Calculated properties

Calculations on Ca3BN3 (No. 123) (+2.25% strain applied along the [100] axis) with DFT (PBEsol) yield an electron band mass of 0.35 m_e.